CuInTe2 (space group Pna21); GGA-PBE; ρ 5.75 g cm⁻³; E_compound − E_competing phases 10 meV atom⁻¹; atomization energy per atom 2.93 eV per atom; density of states at the Fermi level 0.004 per eV per atom [measured: CuInTe2 (I-42d): cohesive energy 2.78 eV per atom (heat of atomization); CuInTe2 (chalcopyrite, I-42d): density 6.1 g/cm³]
orthorhombic CaNiSi₂ (space group Cmcm); GGA-PBE; ρ 3.79 g cm⁻³; E_compound − E_competing phases -28 meV atom⁻¹; atomization energy per atom 4.54 eV per atom; density of states at the Fermi level 0.41 per eV per atom
CdPtCl6 (space group R-3); r2SCAN+rVV10; ρ 4.80 g cm⁻³; E_compound − E_competing phases 19 meV atom⁻¹; atomization energy per atom 2.83 eV per atom
cubic CePd₆Bi (space group Fm3̄m); GGA-PBE; maximum on-site magnetic moment 0.42 μB; net magnetization 0.03 T; magnitude of the spin polarization at the Fermi level 62 %; E(lowest non-FM order) − E(FM) 4 meV per magnetic atom
orthorhombic ordered CuGa₀.₅Al₀.₅Se₂ (space group P222₁); r2SCAN+rVV10; heat of formation -0.65 eV per atom
cubic Cs₂KRhF₆ (space group Fm3̄m); r²SCAN; bulk modulus B_0 41 GPa
monoclinic Ba₂BiSbO₆ (space group C2/m); r²SCAN; total magnetic moment per atom 0.00 μB/atom
Lu3Pt5Si (space group P-62m); GGA-PBE; volume per atom 18.5 Å^3/atom
orthorhombic Sr₂OI₂ (space group Ibam); HSE; theoretical energy gap 4.34 eV
monoclinic Ba₅Pb₁₁F₃₂ (space group Pm); PBE0; heat of formation -2.91 eV per atom
trigonal Mn₅As₂Se₂ (space group P3m1); r2SCAN+rVV10 (remark: the magnetic order is undecided); total magnetic moment per atom 0.00 μB/atom
V6NiSn (space group Pm-3); r²SCAN; maximum on-site magnetic moment 0.46 μB; net magnetization 0.40 T; magnitude of the spin polarization at the Fermi level 21 %; E(lowest non-FM order) − E(FM) 10 meV per magnetic atom